Calculated properties

When thorium monosilicide (space group Cmcm, No. 63) is calculated with DFT-r2SCAN, the shear elastic modulus is 31 GPa and the E-modulus is 85 GPa.
When BCoTi (space group Pmma, No. 51) (spin-paired calculation) is calculated with DFT-r2SCAN, the D$_{calc}$ is 6.43 g cm⁻³, the cohesive energy is 5.88 eV per atom and the electronic density of states at the Fermi level N(E$_F$) is 0.408 per eV per atom.